First-principles data

PBEsol gives D019 Co3W in P63/mmc, #194 (-2.4% equibiaxial strain in (0001)) a magnetization M of 0.16 μB/atom.